DFT results

RPBE predicts that the (112) tetragonal GaZnAg6 surface in P4/mmm has an adsorption energy of intact O2 (RPBE) of -0.41 eV.